## amorphous SiO2 with 4.1 OH/nm², reaction [C2H3O2]* + Ru(dmbd)(CO)3 → [C2H3O2]Ru(dmbd)(CO)2* + CO (Ru(dmbd)(CO)3 = tricarbonyl(2,3-dimethylbutadiene)ruthenium) at a full inhibitor layer of acetic acid (bound by AcOH + OH* → C2H3O2* + H2O; 3.4 per nm²), less one molecule per cell,, in-plane cell area 1.45 nm², pressure of the gas 10 Pa
transition-state theory on optB88-vdW//r2SCAN+rVV10 results
remark: not checked against measurements; an unconfirmed saddle; one patch of a glass that a learned potential made; the slab has a lower form; with estimated vibrations
Arrhenius activation energy of the reaction from the adsorbed state (250 °C): 1.73 eV
log10 of the rate constant of the reaction from the adsorbed state in s⁻¹ (250 °C): -2.7
log10 of the reverse rate constant in s⁻¹ (250 °C): 8.5
log10 of the reaction probability per collision (250 °C): -12.9